[DFT (r2SCAN)] zinc-blende ZnSe (F-43m), P incorporated on the Se sublattice, defect charge -1, local symmetry Td: average P–Zn bond length (4 bonds of the defect P, 64-site supercell, single k-point) = 2.286 Å, total spin magnetic moment = 0 Bohr magnetons
[transition-state theory on r2SCAN+rVV10] a single Ir adatom at an A step (with a square microfacet), with In in every second site of its edge, of Ir(111) (remark: this method missed its lab check on barriers; the adatom is metastable, as it's lower once it enters or rearranges the surface; the added element's arrangement is assumed; the prefactor is assumed, and may be tenfold off; only a scale, as the barrier is under 3 kT): exchange rate per path for step descent at 400 °C = 1.6e+11 s⁻¹
[DFT (r2SCAN)] amorphous form of In2O3, In atom (bonded to 5 O; 3.13 Å from the defect) at interstitial H (charge -1; as H on metal; nearest metals In at 1.8 Å, In at 2.0 Å, In at 2.9 Å, In at 3.1 Å and In at 3.1 Å) (remark: such values missed their lab check, which had only other elements; a learned potential made the glass; usually not the lowest form at this charge; includes a lasting rearrangement of the glass): quadrupole coupling constant C_Q of ¹¹⁵In = 195 MHz, quadrupolar asymmetry parameter η_Q = 0.65
[transition-state theory with Eckart tunneling on PBE0-D3(BJ)//ωB97X-D3(BJ)] protonolysis reaction TaH2(CH3O)3(g) + H2(g) → TaH3(CH3O)2(g) + CH3OH(g) (remark: the same calculation in ωB97M-V missed its lab check on rates): base-10 logarithm of the limiting high-pressure rate constant k_∞ in cm³ molecule⁻¹ s⁻¹ at 100 °C = -27.5, base-10 logarithm of the limiting high-pressure rate constant k_∞ in cm³ molecule⁻¹ s⁻¹ at 200 °C = -24.3, base-10 logarithm of the limiting high-pressure rate constant k_∞ in cm³ molecule⁻¹ s⁻¹ at 300 °C = -22.2, base-10 logarithm of the limiting high-pressure rate constant k_∞ in cm³ molecule⁻¹ s⁻¹ at 400 °C = -20.7
[optB86b-vdW on r2SCAN geometries] trigonal Ni2Al3 (P-3m1), vacancy-mediated Hf diffusion, Al-site substitutional–vacancy pair, vacancy also on the Al site (remark: not checked against measurements; the host rearranges differently round the pair and the lone vacancy; in the lowest pair an atom of Ni has filled the Al vacancy and left its own site empty): solute–vacancy binding energy (positive = attractive) = 0.74 eV
[r2SCAN with a full core hole] amorphous In-Ga-Zn oxide (In:Ga:Zn = 2:2:1), O atom (neighbours Ga at 1.89 Å (which has 5 O), Zn at 2.01 Å (5 O), In at 2.07 Å (6 O), In at 2.15 Å (6 O)), defect-free, quenched sample 5, 1 eV broadening, energy scale calibrated to ZnO's measured peak (remark: not checked against measurements; a learned potential made the glass): O K-edge σ_abs at peak 1 of 3 = 1.27 Mb, maximum cross-section σ_max of O K-edge absorption peak 2 of 3 = 0.66 Mb, O K-edge absorption cross section at the 3rd of 3 peaks = 0.70 Mb
[optB88-vdW//rev-vdW-DF2] reaction Hf(HCl)(NH2)CpCl* → Hf(NH2)CpCl* + HCl* on Hf/N-terminated HfN(100) (remark: the same calculation in rev-vdW-DF2 missed its lab check; a reactant or product has no intact minimum): energy barrier for the surface reaction from the adsorbed initial state = 0.10 eV
[RPBE//r2SCAN+rVV10] SiO2(101) (α-cristobalite, 4.9 single silanols/nm²), reaction O-Ta(NtBu)(NEtMe)2* + H2O → O-Ta(NtBu)(NEtMe)(OH)* + HNEtMe (co-reactant's ligand exchange; following O-H* + Ta(NtBu)(NEtMe)3 → O-Ta(NtBu)(NEtMe)2* + HNEtMe; the grafted Ta is bonded to one O of the surface), periodic cell with a 1.63 nm² cross section (remark: r2SCAN+rVV10 missed its lab check on barriers; a higher saddle may lie on the way; a lower path may exist; the reference surface relaxed to a lower form): reaction barrier with respect to the adsorbed initial state = 0.61 eV, ΔE‡ relative to separated reactants = 0.35 eV, reverse barrier from the adsorbed products = 0.51 eV
[r2SCAN+rVV10] Ru(0001) slab, initially bare, with I surface coverage of 7.9 atoms per square nanometre, lateral cell area of 0.76 nm² (remark: from a provisional projection): arithmetic mean of the I-Ru ICOHP over added I atoms bonded to 2 Ru = -1.86 eV, ICOBI_avg (I–Ru) for added I with 2 I–Ru bonds = 0.34
[r2SCAN+rVV10] H-terminated Si(111), reaction SnCl2(g) + H* → SnHCl2* (insertion in a surface bond) at a surface Si atom, periodic cell with a 1.15 nm² cross section (remark: its k-points omit Γ, so the gap may be too wide): vacuum-aligned highest occupied eigenvalue of the initial slab = -5.00 eV, E_LUMO − E_vac of the slab before reaction = -3.74 eV
[DD-PBE0 on HSE06 geometries] ordered Hf0.5Zr0.5O2 (Pc), La incorporated on the Hf sublattice neighboring Al incorporated on the Zr sublattice, polar orthorhombic phase, Hf and Zr in alternate (001) planes, charge -1, spin 1/2, about C1 symmetry, nucleus: La with 8 O at 2.32 to 2.77 Å, part of the defect, 2.49 Å from the atom with the most spin (remark: this charge is never the stable one; the isotropic part lacks core polarization): ¹³⁹La Fermi contact hyperfine coupling = 42.2 MHz, anisotropic ¹³⁹La hyperfine coupling constant b (A∥ = a + 2b) = 18.5 MHz
[DFT (r2SCAN)] amorphous In-Ga-Zn oxide (In:Ga:Zn = 1:2:1), Ga atom (bonded to 5 O and 1 H; to 5 O without the defect; 2.11 Å from the defect) at an O vacancy with one H 3.9 Å away (charge -1; as H on metal; the missing O was bonded to 1 In and 2 Ga; the metals nearest to the vacant site are In at 1.4 Å, Ga at 1.7 Å, Zn at 2.2 Å, Ga at 2.8 Å and Zn at 3.6 Å) (remark: not checked against measurements; a learned potential made the glass; metals trap two of the electrons, and in HSE06 such forms are almost never as stable as charge +1; without the cell's charged background, about 0.2 eV higher per unit of positive charge; with the core hole its sign may differ): initial-state chemical shift of the Ga 1s binding energy from its mean in the defect-free film = 0.15 eV, Ga 1s binding energy shift in the initial-state approximation, relative to the same atom without the defect = 0.05 eV
[harmonic transition-state theory on RPBE//rev-vdW-DF2] CO dissociation to C* + O* on Si-terminated TaSi2(10-12) at 15.7 nm⁻² Si precoverage, simulation cell of 1.53 nm² in the surface plane (remark: the layer has a lower arrangement that the search missed; the saddle has no imaginary mode on a rigid slab; the surface itself rearranges; the layer is metastable): log10 of the reactive uptake coefficient per gas-surface collision at T = 300 °C = -8.2
[LAK on r2SCAN geometries] indium zinc oxide (amorphous, 1 In per 3 Zn), O atom (bonded to 1 In and 3 Zn; 3.16 Å from the defect) at an O vacancy holding one H (charge +1; as H on metal; the missing O was bonded to 2 In and 2 Zn; nearest metals Zn at 1.9 Å, Zn at 2.2 Å, In at 2.4 Å, In at 2.4 Å and Zn at 3.1 Å) (remark: such values missed their lab check; a learned potential made the glass): C_Q(¹⁷O) = 2.23 MHz
[harmonic transition-state theory on optB88-vdW//rev-vdW-DF2] reaction AlH(CH3)2* → Al(CH3)2* + H* on Al-terminated RuAl(100) precovered with 1.9 chd per nm², 1.61 nm² cell, chd: 1,3-cyclohexadiene (remark: the same calculation in rev-vdW-DF2 missed its lab check on clean surfaces' barriers; the program warned about an electronic state): log₁₀ of the forward rate constant k_f (s⁻¹) at 200 °C = 3.5, log₁₀ of the forward rate constant k_f (s⁻¹) at 300 °C = 5.3, log₁₀ of the forward rate constant k_f (s⁻¹) at 400 °C = 6.6, log10 of the reverse rate constant in s⁻¹ at 300 °C, per site at unit coverages = 11.3, log10 of the reactive sticking probability at 300 °C, assuming no blocking by the layer = 0.0
[DFT (r2SCAN)] cubic ordered ZnSe0.25S0.75 (P-43m), Ta in an interstitial position, chemically ordered alloy: minimum Ta–S interatomic distance in charge state +5 = 2.28 Å, minimum Ta–S interatomic distance in charge state +3 = 2.59 Å, minimum Ta–S interatomic distance in charge state +2 = 2.67 Å, minimum Ta–Zn interatomic distance in charge state +1 = 2.47 Å, minimum Ta–S interatomic distance in charge state -1 = 2.47 Å
[DFT (r2SCAN)] cubic Ge (Fd-3m), Co_Ge at a Lomer edge dislocation, Burgers vector 1/2⟨110⟩, line along ⟨110⟩, glide plane (001), core structure: 5/7 ring, one defect per 16.1 Å of line (remark: an electronic state is unsure; the crystal between the cell's cores is strongly sheared): d_min(Co–X) in bulk, X = any neighboring atom, charge state 0 = 2.31 Å, Löwdin charge of Co in the bulk, charge state 0 = 0.65 e, Hirshfeld magnetic moment of Co in the bulk in charge state 0 = 1.55 Bohr magnetons, defect-induced volume change upon relaxation in the bulk, charge 0 = -7.3 Å^3
[HSE06 on r2SCAN geometries] indium gallium oxide (amorphous, 1 In per 5 Ga), Ga atom (neighbours O at 1.89, 1.91, 1.93, 1.99 and 2.09 Å; nearest metal Ga at 2.94 Å; 4.52 Å from the defect) at an O vacancy holding one H (charge 0; as H on metal; the missing O was bonded to 3 Ga; nearest metals Ga at 1.8 Å, Ga at 2.1 Å, Ga at 2.1 Å, In at 3.2 Å and Ga at 3.4 Å) (remark: a learned potential made the glass; it may ionize in a larger cell; this form is never the stable one in HSE06): l = 0 component of the spin population in the atom's PAW augmentation sphere = 0.007 electrons, n_p↑ − n_p↓ within the atomic PAW sphere = 0.005 electrons, d spin density integrated over the atom's PAW sphere = 0.001 electrons
[DFT (r2SCAN)] m-HfO2, Cu in an interstitial position neighboring La incorporated on the Hf sublattice, total magnetic moment 0 μB for q = +2 and 1 μB for q = +1, metastable configuration at q = +1 (remark: such values missed their lab check): full width at half maximum of the emission band at 0 K for electron capture at charge +2 = 0.54 eV
[hybrid DFT (HSE06)] tin on the silicon site near the SiO2/Si3N4 interface, z = 1.2 Å into a-SiO2 (z = 0 at interface 2), bonding neighbors: 1 N, 3 O (remark: one site in one model): net magnetic moment (spin only) in charge state -2 = 0.00 Bohr magnetons, minimum bond length at the Sn atom (Sn–O bond), charge state -2 = 2.069 Å, IAO partial charge on Sn (charge state -2) = 0.86 e
[r2SCAN on HSE06 geometries] β-Ga2O3 (C2/m), Mg on Ga's site next to Zn on Ga's site, charge 0, spin 1, on the Ga site with 4 O at a mean 1.84 Å and the Ga site with 6 O at a mean 2.00 Å, about C1 symmetry (remark: the ground state is unsure): total spin-up minus spin-down population of the Ga atoms = -0.04 electrons, total spin-up minus spin-down population of the Mg atoms = 0.00 electrons, total spin-up minus spin-down population of the O atoms = 2.02 electrons, total spin-up minus spin-down population of the Zn atoms = 0.02 electrons
[DFT (r2SCAN)] indium zinc oxide (amorphous, 1 In per 1 Zn), In atom (bonded to 6 O; 3.68 Å from the defect) at an O vacancy (charge +2; the missing O was bonded to 2 In and 2 Zn; nearest metals Zn at 2.1 Å, In at 2.3 Å, Zn at 2.5 Å, In at 3.0 Å and In at 3.6 Å) (remark: not checked against measurements; a learned potential made the glass; includes a lasting rearrangement of the glass; without the cell's charged background, about 0.2 eV higher per unit of positive charge; with the core hole its sign may differ): initial-state chemical shift of the In 1s binding energy from its mean in the defect-free film = -0.11 eV, In 1s binding energy shift in the initial-state approximation, relative to the same atom without the defect = -0.08 eV
[rev-vdW-DF2] ZrCpCl3_ads + AlH2_ads → ZrCpCl2_ads + AlH2Cl_ads on Al-terminated D0_23-ZrAl3(110) (remark: this method puts whole depositions too far uphill): ΔE_r (each adsorbed species calculated separately) = -0.65 eV
[r2SCAN ΔSCF on r2SCAN+rVV10 geometries] clean Pt(111), C atom (in C12H9Co2O6; bonded to 3 H and C; one of 3 alike) of reacted dicobalt hexacarbonyl tert-butylacetylene (split into C12H9Co2O6 (on Pt) and H (on Pt)), at a coverage of 0.94/nm² (remark: not checked against measurements; other products may be lower): initial-state part of the C 1s shift (relative to C bonded to 3 H and C in gaseous CCTBA, after adding the adsorbate-free surface's work function) = 0.53 eV